First-principles data

When niobium nitride (NbN) in P63mc is calculated with MS2 (remark: doubtful: it includes the strain energy of another functional's geometry), the energy relative to the P63/mmc (form 1) structure is 246.2 meV/atom.